Simulation summary

transition-state theory on optB88-vdW//r²SCAN+rVV10 run on clean Ru(0001) surface, reaction Ru(tmm)(CO)3 → C7H5O3Ru* + H* (by C-H scission; Ru(tmm)(CO)3 = tricarbonyl(trimethylenemethane)ruthenium) at a full inhibitor layer of thiophene (bound by thiophene → C4H4S*; 2.5 per nm²), less one molecule per cell,, 1.57 nm² surface unit cell, gas-phase pressure of 10 Pa (remark: not checked against measurements; from a constrained structure, not a true saddle; the rate leaves out the wait in a deeper state, so may be far too fast; the top may be a constrained point on the way into the layer; with estimated vibrations) finished: log10 of the net rate per site in s⁻¹, ignoring competing reactions (150 °C) = 3.3, log10 of the net rate per site in s⁻¹, ignoring competing reactions (250 °C) = 2.6, log10 of the net rate per site in s⁻¹, ignoring competing reactions (350 °C) = 2.0
HSE06 + Boltzmann transport with a constant mean free path run on HfGeTe (space group P4/nmm, tetragonal), r2SCAN-optimized geometry (remark: the same calculation in r2SCAN missed its lab check; so anisotropic that a polycrystal's value can lie far from the mean) finished: ordinary weak-field Hall coefficient at 295 K (negative if electron-like) (field along a) = -13.9 ×10⁻¹⁰ m³/C, ordinary weak-field Hall coefficient at 295 K (negative if electron-like) (field along c) = 0.864 ×10⁻¹⁰ m³/C, ordinary weak-field Hall coefficient at 295 K (negative if electron-like) (averaged over directions) = -8.96 ×10⁻¹⁰ m³/C
r2SCAN run on InGaZnO4 (R3m) with [Hf_Ga] = 7.7×10²⁰ cm⁻³ (6.25% of all Ga sites), Ga and Zn ordered into separate layers, periodic impurities in the neutral charge state, lattice vectors from r2SCAN before doping, SOC off (remark: not checked against measurements) finished: dopant scattering potential for electrons (rms matrix element times cell volume, between states 0.60 Å⁻¹ apart and 1.09 eV from the band edge) = 31 eV Å³
rev-vdW-DF2 on r²SCAN+rVV10 geometries run on one Cu atom on free-standing monolayer 1H-MoS2 with Re in place of one Mo (remark: the same calculation in r2SCAN+rVV10 missed its lab check) finished: binding energy (at its deepest site, against the free atom, positive if bound) = 1.41 eV, energy relative to the free atom (at the transition state for passing through) = 1.92 eV, energy relative to an adatom on the pristine sheet (at its deepest site) = -0.06 eV, energy relative to an adatom on the pristine sheet (at the transition state for passing through) = 3.28 eV
ωB97M-V//ωB97X-D3(BJ) run on gaseous LaCp, name: (cyclopentadienyl)lanthanum (remark: a ground state's spin is unsure; spin-contaminated) finished: change in the anion's energy on relaxing from the neutral's geometry = -0.02 eV
ωB97X-D3(BJ) run on gas-phase ligand-exchange reaction HfCl4 + AlH(CH3)2 → HfHCl3 + Al(CH3)2Cl finished: Hf-H distance (new bond in the first product) = 1.83 Å, Hf-H Mayer bond order (new bond in the first product) = 0.98, Hirshfeld charge on the Hf in the first product = 0.66 e, Al-Cl distance (new bond in the second product) = 2.11 Å, Al-Cl Mayer bond order (new bond in the second product) = 1.14, Hirshfeld charge on the Al in the second product = 0.58 e
r2SCAN run on hexagonal ZnO (P63mc) with Hf substituting for 2.78% of the Zn atoms (1.2×10²¹ cm⁻³), periodic charge-neutral doping, pristine r2SCAN lattice constants, SOC not included (remark: not checked against measurements) finished: shift of the valence band edge on doping (aligned at the host's cores) = -0.005 eV, spectral weight kept by the valence band edge = 83 %, share of the valence band edge on Hf = 0.1 %, shift of the conduction band edge on doping (aligned at the host's cores) = -0.066 eV, spectral weight kept by the conduction band edge = 99 %, share of the conduction band edge on Hf = 1.5 %
HSE06-D3(BJ)//r²SCAN+rVV10 run on glassy HfF4, reaction HfH* + 3 F* → Hf vacancy + HfHF3(g) at a top Hf atom (originally bonded to 6 F), 1.39 nm^2 surface supercell (remark: not checked against measurements; one site of one small amorphous model) finished: desorption energy of the etch product = 2.54 eV
rev-vdW-DF2//r²SCAN+rVV10 run on β-Si3N4(0001) with 6.0 NH2 and 6.0 NH per nm², reaction N-H* + Ta(NtBu)(NEt2)3 → N-Ta(NtBu)(NEt2)2* + HNEt2 (first ligand exchange), 1.50 nm² cell (remark: r2SCAN+rVV10 missed its lab check on barriers; includes a rearrangement after desorption) finished: overall barrier (largest rise from any state to a later one, desorption included) = 1.45 eV
harmonic transition-state theory on r²SCAN+rVV10//rev-vdW-DF2 run on reaction Rh(acac)(cod)* + O* → Rh(CH3C(O)CHC(CH2)O)(cod)* + OH* on Rh(211), acac: acetylacetonate, cod: 1,5-cyclooctadiene (remark: the same calculation in rev-vdW-DF2 missed its lab check on barriers; the slab's lower magnetic state isn't used) finished: log10 of the forward rate constant in s⁻¹ (200 °C, per site at unit coverages) = 3.2, log10 of the forward rate constant in s⁻¹ (300 °C, per site at unit coverages) = 4.8, log10 of the forward rate constant in s⁻¹ (400 °C, per site at unit coverages) = 6.0, log10 of the backward rate constant in s⁻¹ (300 °C, per site at unit coverages) = -7.6
ωB97X-D3(BJ) run on gaseous Al(iBu)Cl2⁻, doublet, anion of: dichloro(isobutyl)aluminium finished: Al-C distance (center to ligand) = 2.001 Å, Al-Cl distance (center to ligand) = 2.219 Å, smallest C-Al-Cl angle = 108 degrees, largest C-Al-Cl angle = 109 degrees, Cl-Al-Cl angle = 106 degrees
r²SCAN ΔSCF run on amorphous InGaZnO4 of low density (5.53 g/cm³), O atom (neighbours Ga at 1.80 Å (which has 4 O), Zn at 2.06 Å (4 O), In at 2.17 Å (6 O)), defect-free, quenched sample 1 (remark: not checked against measurements; a learned potential made the glass) finished: core-level O 1s binding-energy shift (relative to its element's mean in the defect-free film) = 0.00 eV
r²SCAN+rVV10 run on clean Si(001)-(2×1) surface, band of the umbrella of CH3 bonded to Si (one mode per cell) at the reacting site after the step SiH3CH3(g) → SiH2CH3* + H* (at neighbouring atoms of two dimers in one row (bare Ge and bare Ge)), supercell cross-section 2.4 nm² (remark: the product may have lower forms) finished: harmonic wavenumber = 1257 cm-1, harmonic wavenumber with D in place of H = 987 cm-1
r²SCAN+rVV10//rev-vdW-DF2 run on bond scission of adsorbed SiF2(CH3)2 that gives SiF(CH3)2* and F* on molybdenum (110) (remark: not checked against measurements) finished: reaction energy (each species adsorbed separately) = -0.69 eV
r²SCAN-D4/SMD//B3LYP-D4 run on Ge cluster model GeH2(GeH3)-GeH3 undergoing Ge-Ge oxidation by ClO⁻ in water, one-step oxidation, [etchant] = 1 M, 3 extra explicit H2O (remark: this method missed its lab check; ωB97M-V's barriers for Ge and SiGe are far above those from measured etch rates) finished: Gibbs energy barrier at 25 °C (largest rise from the reactants or any minimum reached first) = 83.7 kJ/mol, log10 of the Eyring rate per bond in s⁻¹ (25 °C, 1 mol/L of etchant) = -1.9
optB88-vdW//rev-vdW-DF2 run on the reaction Ru(EtCp)2* → Ru(cyclo[C(CHCH3)CHCHCHCH])(EtCp)* + H* on Al-terminated RuAl(100) (remark: this method puts whole depositions too far uphill; a bond is so stretched that an adsorbate may be little more than its pieces) finished: reaction energy (each species adsorbed separately) = -1.05 eV
r2SCAN run on a regular Si-O bond near the interface of HfO2/SiO2 on Si(001), 1.7 Å into the amorphous SiO2 from interface 1, the upper (001) face of Si against SiO2, total charge 0, reaction: among the atoms of Si-O + H2O, a step that breaks Hf-O and O-H and forms O-H and Si-O (remark: one path at one site in one model; a more direct path may be much lower; only H's modes are counted, with one too many at the saddle; not checked against measurements) finished: zero-point correction to the forward barrier (with hydrogen) = -0.069 eV, zero-point correction to the forward barrier (with deuterium) = -0.049 eV, zero-point correction to the reverse barrier (with hydrogen) = -0.051 eV, zero-point correction to the reverse barrier (with deuterium) = -0.036 eV, zero-point correction to the reaction energy (with hydrogen) = -0.019 eV, zero-point correction to the reaction energy (with deuterium) = -0.013 eV
RPBE//rev-vdW-DF2 run on Al(N(CH3)2)Cl2 adsorbate on RhAl(110) with mixed Al/Rh termination (remark: the same calculation in rev-vdW-DF2 missed its lab check on binding energies) finished: harmonic free energy of adsorption at 10 Pa (200 °C) = 0.42 eV, harmonic free energy of adsorption at 10 Pa (300 °C) = 0.71 eV, harmonic free energy of adsorption at 10 Pa (400 °C) = 0.99 eV
rev-vdW-DF2 run on SiO2(101) (α-cristobalite, 4.9 single silanols/nm²), band of the O-H stretch of hydrogen-bonded OH bonded to Si (the higher in wavenumber of 2 such; one mode per cell) at the reacting site after the step O-H* + SiMe2(NMe2)2 → O-SiMe(NMe2)2* + CH4, supercell cross-section 1.6 nm² (remark: such values missed their lab check in r2SCAN+rVV10; the product may have lower forms) finished: harmonic wavenumber = 3415 cm-1
r²SCAN on HSE06 geometries run on monoclinic HfO2 (space group P21/c), interstitial N, charge 0, spin 1/2, about C1 symmetry, nucleus: O with 4 Hf at 2.16 to 2.25 Å, 2.76 Å from the atom with the most spin (remark: in a test radical the isotropic part was over 25% off the all-electron value) finished: isotropic ¹⁷O hyperfine coupling a = -15.9 MHz, axial ¹⁷O hyperfine coupling b (A∥ = a + 2b) = -5.13 MHz
PBE0-D3(BJ)//ωB97X-D3(BJ) run on SnH2(SiH3)⁻ + H dissociation channel of electron attachment to an isolated SnH3(SiH3) molecule (remark: not checked against measurements) finished: thermochemical threshold energy at 0 K = 0.91 eV
DD-r²SCAN + one-dimensional multiphonon theory with HSE06 coupling run on zinc blende InP (space group F-43m, cubic), interstitial H, total spin moment of 1 μB in the 0 charge state and 0 μB in the -1 charge state, with a metastable structure in the 0 charge state (remark: one charge is never the lowest (negative U); such values missed their lab check badly, and real capture can be far faster) finished: direct multiphonon capture cross-section at 300 K (electron capture at charge 0) = 6.4e-16 cm²
ωB97M-V/SMD//B3LYP-D4 run on second intermediate (Int2) for HF2⁻ attack on MoO2(OH)-OMoO2OH (a cluster representing MoO3) leading to Mo–O bond rupture in water, 3 further explicit waters, etchant at 1 mol/L, a path on which the metal first binds the new group; at this point: with the bond whole and a new group other than water on the metal finished: Mo-O Wiberg bond order (bond to the leaving group) = 0.68, intrinsic atomic orbital charge on the central Mo = 1.94 e, intrinsic atomic orbital charge on the leaving O = -0.83 e
scalar-relativistic PBE0 run on neutral F atom interacting with a neutral W atom in vacuum, most stable electronic state found, E = 0 for the dissociated atoms (remark: not checked against measurements) finished: interaction energy (0.2 Å apart) = 10379.8 eV, interaction energy (0.25 Å apart) = 6367.9 eV, interaction energy (0.3 Å apart) = 4113.0 eV, interaction energy (0.35 Å apart) = 2729.8 eV, interaction energy (0.4 Å apart) = 1877.0 eV, interaction energy (0.45 Å apart) = 1332.5 eV
LC-ωPBE-D3(BJ)/SMD//B3LYP-D4 run on HF attack on a Si(OH)3-OSi(OSiH3)3 cluster representing SiO2 with Si–O bond rupture in aqueous medium, 3 extra explicit H2O, [etchant] = 1 M, associative alternative to the lowest pathway found (remark: this method missed its lab check) finished: Gibbs energy barrier at 25 °C (largest rise from the reactants or any minimum reached first) = 63.8 kJ/mol
r²SCAN ΔSCF on r²SCAN+rVV10 geometries run on gaseous 4-methylamino-3-penten-2-one (Hacnac), O atom (bonded to C; accepting an H bond from N), molecule in vacuo finished: core-level O 1s binding energy (from the vacuum level, calibrated to one measured line) = 536.06 eV, core-level O 1s binding-energy shift (relative to O bonded to 2 H in gaseous H2O) = -3.84 eV, initial-state part of the O 1s shift (relative to O bonded to 2 H in gaseous H2O) = -1.38 eV, final-state (screening) part of the O 1s shift (relative to O bonded to 2 H in gaseous H2O) = -2.46 eV
ωB97M-V//ωB97X-D3(BJ) run on gaseous RuCpH(CO), name: carbonyl(cyclopentadienyl)hydridoruthenium (remark: not checked against measurements) finished: vertical ionization energy = 7.68 eV, adiabatic ionization energy = 7.24 eV, vertical electron affinity = 1.02 eV, adiabatic electron affinity = 1.40 eV, anion vertical detachment energy = 1.74 eV
a collision-limit estimate on PBE0-D3(BJ) run on the gas-phase reaction Al(SiMe3)3 → Al(SiMe3)2 + SiMe3 (remark: not checked against measurements) finished: log10 of an upper bound on the high-pressure rate constant in s⁻¹ (200 °C) = -10.1, log10 of an upper bound on the high-pressure rate constant in s⁻¹ (300 °C) = -5.0, log10 of an upper bound on the high-pressure rate constant in s⁻¹ (400 °C) = -1.4
r²SCAN molecular dynamics run on clean Si0.5Ge0.5(100)-p(2×2) surface with buckled dimers, one impact of a neutral 25 eV Ar atom, normal impact, in-plane distance from the aim point 0.80 Å for outermost-layer Ge and 1.81 Å for Ge at depth 1.5 Å, sample at 0 K, depths referenced to the topmost host atom, negative outward (remark: one trajectory, not a mean) finished: depth of the projectile (at 35.9 fs) = -0.79 Å, depth of the projectile (at 45.7 fs) = -0.58 Å, depth of the projectile (at 74.6 fs) = -0.14 Å, depth of the projectile (at 116 fs) = -1.05 Å, depth of the projectile (at 143.8 fs) = -2.21 Å, depth of the projectile (at 184.7 fs) = -3.98 Å
r²SCAN+rVV10 run on ZrO2 (polar orthorhombic Pca2₁) doped with Gd on 6.25% of the cation sublattice and charge-balanced by vacancies on 1.56% of O sites, 0% biaxially strained (001) film, disorder represented by a single Zr30Gd2O63 SQS, concerted polarization flip via Pbcm as the oxygens pass between cations from one side of their plane to the other (remark: not checked against measurements) finished: switching barrier = 147.8 meV per formula unit, energy of the reversed state relative to the start, with the dopants left in place = 16.0 meV per formula unit, spontaneous polarization (half the charge switched along c) = 67.8 μC/cm²
r2SCAN run on K_i in amorphous La2O3, defect charge +1, ensemble average over cells (remark: a learned potential made the glass; a saddle is unconfirmed) finished: Bader charge of K (at the transition state of migration) = 0.77 e, net spin moment (at the transition state of migration) = 0 μB, distance from K to its nearest atom (at the transition state of migration) = 2.39 Å, strain energy of the glass (at the transition state of migration) = 1.41 eV
HSE06 (partly with r²SCAN force constants) + T-matrix and Boltzmann transport run on bixbyite In2O3 (space group Ia-3), As on O's site, charge +1, As relaxed off the site, no free-carrier scattering, 1e20 defects/cm³ (remark: the same calculation in r2SCAN missed its lab check on dopants that give free carriers; the defect's scattering is probably a little low) finished: lattice thermal conductivity at 200 K = 14.1 W/(m K), lattice thermal conductivity at 400 K = 7.39 W/(m K), lattice thermal conductivity at 600 K = 5.32 W/(m K)